Computed values

Compound  Space group  Case  Theory  Result
YWB4  Pbam  -  DFT (r2SCAN)  net magnetization 0.00 μB per atom
MgTiPt2  Pmmn  (001) surface  DFT (r2SCAN)  E$_{vac}$ − E$_{F}$ 4.20 eV